Simulation summary

compound	case	functional	remark	result
bare Ir(111)	C atom (bonded to 2 H, and to 2 Ir of the surface) of intact adsorbed CH2, coverage 0.98 per nm²	PBEsol ΔSCF on r²SCAN+rVV10 geometries	not checked against measurements; at best metastable, as a reacted form is lower	core-level C 1s binding-energy shift (relative to C bonded to 4 H in gaseous CH4, after adding the adsorbate-free surface's work function) -2.02 eV
OH-terminated α-cristobalite SiO2(101) bearing 4.9 single Si–OH groups per square nanometer	C atom (in C6H20InN3; bonded to 3 H and N; 1.2 Å above the adsorbate-free surface's top heavy atom) of reacted In(NMe2)3 (turned into C6H20InN3 (with H2 from the slab, on O)), at a coverage of 0.61/nm²	HSE06 ΔSCF on r²SCAN+rVV10 geometries	not checked against measurements; other products may be lower	core-level C 1s binding-energy shift (relative to C bonded to 3 H and N in gaseous In(NMe2)3) 0.10 eV